Simulation summary

trigonal RaFeTeO6 (P312), neutral vacant O site, 27-atom supercell / r²SCAN / mean radial shift ⟨Δr⟩ of the defect's first neighbours (negative if inward): 0.040 Å / largest displacement magnitude among host-lattice atoms: 0.281 Å
tetragonal Y5BSe4 (I4/m), neutral vacant Y site (next to 2 B and 4 Se), 40-atom supercell / r²SCAN / mean radial shift ⟨Δr⟩ of the defect's first neighbours (negative if inward): 0.082 Å / largest displacement magnitude among host-lattice atoms: 0.289 Å